1. RbLiO (P63/mmc): MACE-MPA-0 (machine-learned potential) E_f -1.34 eV/atom
2. Al₄PBi₂Sb (I4̄2m): PET-MAD-S 1.6 (machine-learned potential) E_f -0.19 eV/atom
3. LiLaCdP2 (Pmmm): LDA (remark: doubtful: it includes the strain energy of another functional's geometry) E_f -0.80 eV/atom
4. D03 Fe₃Ga (Fm3̄m): MACE-MPA-0 (machine-learned potential) E_f -0.11 eV/atom
5. Ta2SeS3, sheet: PBEsol E_f -1.03 eV/atom
6. Bi₄Sb₄Se₆TeS₅ (Pm): PET-MAD-S 1.6+D3(BJ) (machine-learned potential) E_f -0.35 eV/atom
7. BN (P6̄m2), two-dimensional crystal, 1 layer: LDA E_f -1.67 eV/atom
8. Sn₂Ge₂SeS₂Te (Pm): rSCAN (remark: doubtful: it includes the strain energy of another functional's geometry) E_f -0.25 eV/atom
9. InBAlAs₃ (Imm2): r2SCAN E_f -0.13 eV/atom
10. W₂MoTeS₃Se₂, two-dimensional crystal: r2SCAN E_f -0.69 eV/atom
11. Ru₃Pd (Pm3̄m): PBEsol E_f 0.24 eV/atom
12. PdTa₂TeS₂Se₃, two-dimensional crystal: PBE E_f -0.68 eV/atom
13. In₄TeSe₂S (Pm): PET-OMat-S+D3(BJ) (machine-learned potential) E_f -0.45 eV/atom
14. AgTeSe2 (I4/mmm): PBEsol E_f -0.02 eV/atom
15. MgCd₄ZnS₆ (Pm): MACE-MPA-0 (machine-learned potential) E_f -0.79 eV/atom
16. NbMo₂ (P3̄m1): MS2 (remark: doubtful: it includes the strain energy of another functional's geometry) E_f 0.31 eV/atom
17. AgHF₂ (R3̄m): PET-MAD-S 1.6 (machine-learned potential) E_f -1.40 eV/atom
18. CoNiSi₂ (P4/mmm): r2SCAN+rVV10 (remark: doubtful: it includes the strain energy of another functional's geometry) E_f -0.31 eV/atom
19. Zr₃TiTe₄P₂, two-dimensional crystal: PBEsol E_f -1.09 eV/atom
20. ordered Sc₀.₆In₀.₄N (C2/m): PBE (remark: doubtful: it includes the strain energy of another functional's geometry) E_f -0.97 eV/atom
21. rock-salt ThN (Fm3̄m): PBEsol E_f -1.69 eV/atom [experiment: formation enthalpy = -93.5 kcal/mol (single crystal, 298 K)]
22. Mo₂ZrTi₂N₅ (C2/m): RPBE (remark: doubtful: it includes the strain energy of another functional's geometry) E_f -0.93 eV/atom
23. Na₂TaNbO₆ (P4/mmm): PBEsol E_f -2.65 eV/atom
24. marcasite FeTe₂: RPBE (remark: doubtful: it includes the strain energy of another functional's geometry) E_f -0.09 eV/atom [experiment: formation enthalpy = -17.3 kcal/mol (ε, 298 K)]